PBE0-D3(BJ)//ωB97X-D3(BJ) run on gas-phase dissociative electron attachment e⁻ + SiCpCl2 → SiCpCl + Cl⁻ (remark: not checked against measurements) finished: 0 K thermochemical limit for the reaction = -0.90 eV
RPBE on r2SCAN geometries run on tetragonal MoSi2 (molybdenum silicide) (I4/mmm, #139), slip by 1/2[1-11] on the (110) plane, between atomic planes 2.26 Å apart (remark: not checked against measurements) finished: unstable stacking energy, atoms relaxed only perpendicular to the fault plane = 2209 mJ/m²
scalar-relativistic r2SCAN run on an isolated pair of neutral Al and Cl atoms, lowest electronic state found, relative to the separate atoms (remark: not checked against measurements) finished: E_int at R = 0.4 Å = 1081.1 eV, E_int at R = 0.45 Å = 798.3 eV, E_int at R = 0.5 Å = 588.1 eV, E_int at R = 0.6 Å = 336.7 eV, E_int at R = 0.7 Å = 206.7 eV, E_int at R = 0.8 Å = 134.5 eV
rev-vdW-DF2//r2SCAN+rVV10 run on methylated a-SiO2 (SiOCH model) with 2.8 Si-CH3 and 1.4 OH per nm², hexafluoroacetylacetone (enol) adsorbed, 1.45 nm² cell (remark: not checked against measurements; one patch of a glass that a learned potential made; the slab may have a lower form) finished: adsorption energy for molecular (undissociated) adsorption, negative if favorable = -0.74 eV
rev-vdW-DF2 run on reaction of adsorbed RhCl(CO)2 with adsorbed BH2 to form adsorbed Rh(CO)2 and BH2Cl on Rh(211) finished: stretched Rh-Cl bond length in the TS geometry (bond breaking) = 2.89 Å, r(Cl···B) of the newly forming bond in the transition structure = 2.19 Å, imaginary frequency of the transition state (magnitude, rigid slab) = 198 cm^-1, total net Bader charge of the adsorbed species in the TS geometry = -0.47 e, zero-point energy contribution to the forward activation barrier = 0.07 eV
PBE0-D3(BJ)/SMD//B3LYP-D4 with no outer waters run on the aqueous conversion of [Hf(C2H4NO2)(OH)5]²⁻ (pentagonal bipyramidal, singlet, ligand bound by 1 amine N and 1 carboxyl O) to [Hf(C2H4NO2)(OH)5]²⁻ (octahedral, singlet, ligand bound by 1 amine N), ligand, in any protonation state: glycinate (remark: not checked against measurements) finished: ΔG°(25 °C) = 2.2 kJ/mol
HSE06 on r2SCAN+rVV10 geometries run on layered hexagonal GaN doped with 8.33 cat% La, held flat, clamped to the wurtzite phase's (0001) plane at +2% biaxial strain, one quasi-random Ga44La4N48 cell (remark: not checked against measurements) finished: valence band offset (this phase's VBM minus the wurtzite film's, aligned on the anions) = 0.18 eV, conduction-band edge referenced to that of the wurtzite film, with anion-site alignment = 0.17 eV
harmonic transition-state theory on RPBE//rev-vdW-DF2 run on the reaction AlH(Cp)* → AlH* + (Cp)* on Al-terminated θ-CuAl2(001) finished: log10 of the forward rate constant in s⁻¹ at 200 °C = 6.7, log10 of the forward rate constant in s⁻¹ at 300 °C = 7.6, log10 of the forward rate constant in s⁻¹ at 400 °C = 8.3, log10(k_rev/s⁻¹) at 300 °C, per site at unit coverages = 8.8
r2SCAN+rVV10 run on P21/c Hf0.5Zr0.5O2 with 3.12% of the cations replaced by Be, charge-balanced by O vacancies at 1.56% site concentration, clamped to the polar phase's (001) plane at -2% biaxial strain, in its own lowest orientation, one quasi-random Zr16Hf15BeO63 cell (remark: not checked against measurements) finished: average low-frequency dielectric constant at constant strain = 17.5, static ε^S33 in the film frame, long axis along the normal and twofold axis in the plane = 15.5, ε∞ (mean) = 4.71, smallest principal value of εr^S (static) = 15.2, intermediate principal component of the static permittivity tensor (clamped) = 18.5, maximum principal static dielectric constant, strain-clamped = 18.9
r2SCAN+rVV10 run on Si(001)-2×1 with H termination, reaction GeH3SiH3(g) + H* → SiH3* + GeH4(g) (exchange with a surface group; the two bonds swap partners) at a surface Ge atom next to Ge, 2.36 nm² cell (remark: its k-points omit Γ, so the gap may be too wide) finished: highest occupied level of the slab relative to the vacuum level before the reaction = -5.38 eV, slab LUMO energy relative to vacuum before the reaction step = -3.39 eV, highest occupied level of the slab relative to the vacuum level after the reaction and removal of any gaseous product = -5.37 eV
RPBE//rev-vdW-DF2 run on reaction Ni(tmeda)Cl2* → Ni(tmeda)Cl* + Cl* on Al/Ni-terminated NiAl(110), tmeda: tetramethylethylenediamine (remark: this method puts whole depositions too far uphill; may be bound too weakly, as this method favours another spin) finished: energy change of the surface reaction, each species adsorbed on its own = -0.56 eV
r2SCAN+rVV10 run on single Co adatom on the Cu_0.75In_0.25 top layer of Cu(100) (remark: this method missed its lab check on metal adatoms; the added element's arrangement is assumed; one such structure, met by chance) finished: atomic adsorption energy with respect to the isolated atom, once incorporated into or reconstructing the surface = -3.951 eV
r²SCAN run on amorphous InGaZnO4, Zn atom (bonded to 4 O; 3.71 Å from the defect) at interstitial H (charge -1; as H on metal; nearest metals In at 1.9 Å, In at 2.0 Å, Zn at 3.3 Å, Zn at 3.3 Å and Ga at 3.3 Å) (remark: not checked against measurements; a learned potential made the glass; usually not the lowest form at this charge; without the cell's charged background, about 0.2 eV higher per unit of positive charge; with the core hole its sign may differ) finished: initial-state Zn 1s core-level binding energy shift relative to the Zn average in the defect-free film = -0.05 eV, initial-state Zn 1s core-level shift (CLS) from the same atom's binding energy in the pristine structure = -0.13 eV
HSE06 run on beta-Ga2O3 (C2/m), interstitial Ni, in the lowest form on its migration path (remark: a rival form or path lies close; the supercell may bias an open shell's anisotropy; not checked against measurements) finished: lowest principal value of the defect elastic dipole, q = +2, Fermi energy at the valence-band maximum (expansion positive) = 12.4 eV, second-largest principal value of the elastic dipole tensor Pij at q = +2 with the Fermi level at the valence band edge (positive sign for expansion) = 18.7 eV, highest principal component of the elastic dipole tensor, P_max (charge state +2, Fermi level at the valence band maximum, positive for expansion of the host) = 20.3 eV
rev-vdW-DF2 run on stack of MoSe2, WSe2 and WSe2 (bottom to top) in AbA CaC BcB stacking, sites lettered from the bottom, anions in capitals, strained to a common lattice (remark: not checked against measurements) finished: valence band maximum with respect to the top-surface vacuum level = -5.094 eV, E_CBM − E_vac (top side) = -3.983 eV
BEEF-vdW on rescaled rev-vdW-DF2 geometries run on Al-terminated Al3Ti(110) surface with one Al atom at 1.1 Å depth replaced by Ni (remark: the same calculation in rev-vdW-DF2 missed its lab check on pure metals) finished: E_f(Ni_Al) referenced to solid Al and FM bulk Ni = 0.57 eV, ΔE_seg (this site minus the equivalent site at 4.0 Å depth) = -0.38 eV
optB88-vdW on rev-vdW-DF2 geometries run on unmodified silver (111), ordered monolayer of the phosphonic acid C8H19O3P (R-PO(OH)2 → RPO3H* + ½ H2, R = octyl), 3.47 molecules per nm², 1 per cell (remark: not checked against measurements) finished: SAM formation energy per molecule vs the unfunctionalized surface and gas-phase precursor (negative if exothermic) = -2.05 eV
HSE06 on r2SCAN+rVV10 geometries run on brookite TiO2 supercell of 16 formula units with 2 Ti replaced by Bi and 1 O removed, lowest arrangement found, stress-free, space group P1 (remark: not checked against measurements; the brookite cell's phonons weren't tested) finished: computed band gap = 3.45 eV
r2SCAN+rVV10 run on clean α-MoO3(010) surface, ligand transfer O* + TiF4 → O-TiF3* + F*, which hands F to a top Mo atom (originally bonded to 6 O), 1.29 nm² cell (remark: not checked against measurements; the slab may be too thin) finished: binding energy of the reactant on the surface before reaction (negative if bound) = -0.54 eV, reaction energy relative to the separated reactants = 0.30 eV
r²SCAN run on cubic W (Im-3m, #229), in compression along [110], other stresses relaxed finished: elastic modulus E in the small-strain limit = 417 GPa
rev-vdW-DF2 run on Mo(110) (clean), band of the up-and-down vibration of H bonded to three Mo (mixed with the in-plane vibration of H bonded to three Mo; one mode per cell) at the reacting site before the step Br* + H* → HBr (earlier: HBr dissociates at a bond to H), 1.1 nm² cell (remark: such values missed their lab check in r2SCAN+rVV10) finished: harmonic vibrational frequency = 1157 cm^-1
r2SCAN+rVV10 run on Pca2₁ ZrO2 with 12.5% Sc on cation sites, compensated by vacancies on 3.12% of O sites, stress-free, one quasi-random Zr28Sc4O62 cell (remark: the polar phase is strongly distorted) finished: average low-frequency dielectric constant at constant strain = 32.4, clamped static relative permittivity along a (long axis) = 21.3, ε22(0), electronic plus ionic, at fixed strain = 27.2, static relative permittivity εr along the polar c-axis at constant strain = 48.8
r²SCAN run on tetragonal (P42/nmc) HfO2 with Si on 3.12% of the cation sites and uncompensated vacancies on 3.12% of the O sites, stress-free, one quasi-random Hf31SiO62 cell (remark: the same calculation in r2SCAN+rVV10 missed its lab check; the tetragonal cell is distorted, and is tetragonal only on average; the cell is held, and may deform if free; functionals disagree widely; the atoms moved further after the cell was relaxed, which leaves some stress) finished: average low-frequency dielectric constant at constant strain = 34.0, smallest principal value of εr^S (static) = 18.7, intermediate principal component of the static permittivity tensor (clamped) = 39.8, maximum principal static dielectric constant, strain-clamped = 43.5
r2SCAN+rVV10 run on one Pd atom on free-standing single-layer 1H-MoS2 with a lone substitutional Re on one Mo position, at the transition state for passing through finished: shortest Pd-Mo distance = 2.56 Å, distortion energy of the sheet = 6.65 eV
B2GP-PLYP-D3(BJ)//ωB97X-D3(BJ) run on gas-phase dissociative electron attachment e⁻ + TiCp2Cl → TiCpCl + Cp⁻ (remark: not checked against measurements) finished: 0 K thermochemical limit for the reaction = 1.98 eV
PW6B95-D3(BJ)//ωB97X-D3(BJ) run on gas-phase reaction HCl + Si(OH)(OSiH3)3 → H2O + SiCl(OSiH3)3, second reactant: a molecular model of a lone silanol; surface modeled: silica (remark: not checked against measurements) finished: ΔrH(298 K) = 12.2 kJ/mol
r²SCAN run on interstitial hydrogen in amorphous indium gallium zinc oxide (In:Ga:Zn = 2:3:1), charge -1, as a hydroxyl whose O is bonded to Zn at 1.96 Å, In at 2.20 Å, In at 2.23 Å, with the next O 1.64 Å from H (remark: a learned potential made the glass; this method's wavenumbers just missed their lab check) finished: harmonic O–H stretch wavenumber = 3146 cm^-1, r(O–H) = 0.992 Å, net atomic charge of H from Bader analysis = 0.64 e
r2SCAN ΔSCF on r2SCAN+rVV10 geometries run on GaN(0001) with 0.75 ML NH2 and 0.25 ML NH3 together capping every top Ga atom (remark: its lab check passed, but had no case like this; the slab has an unscreened polarization field) finished: EB(N 1s) (interior site ~6 Å deep, E_vac = 0, calibrated to one experimental line) = 400.94 eV
r²SCAN run on N on O's site in amorphous Ga-Zn oxide (Ga:Zn = 1:1), at an O site originally bonded to Ga at 1.84 Å, Ga at 1.86 Å, Zn at 1.94 Å (remark: a learned potential made the glass; not checked against measurements, and a related check on crystals missed; a single hole may be bound too weakly; one site in one model) finished: effective U parameter (correlation energy) = 0.86 eV
PBEsol on r2SCAN geometries run on an extra Ru atom in amorphous MoN, relaxed from the largest voids, mean over sites (remark: not checked against measurements; a learned potential made the glass) finished: formation energy with μ_Ru = E(bulk Ru) = 0.69 eV
PBEsol run on a single Ru adatom on Ru(0001) with Zn in a quarter of its top layer (remark: the added element's arrangement is assumed) finished: minimum adatom–Ru distance in the ground-state adsorption geometry = 2.35 Å, adsorption height at the most stable site, measured from the clean surface's topmost atom = 1.38 Å, Bader charge at the most stable site = -0.07 e, adatom spin moment magnitude (Hirshfeld) at the preferred adsorption site = 0.00 Bohr magnetons
CCSD(T)//PBE0-D3(BJ) run on gas-phase reaction TeMe(NEt2) → TeMe + NEt2 (remark: not checked against measurements; spin-orbit coupling is treated only roughly) finished: bond dissociation energy at 298 K (as an enthalpy) = 172.5 kJ/mol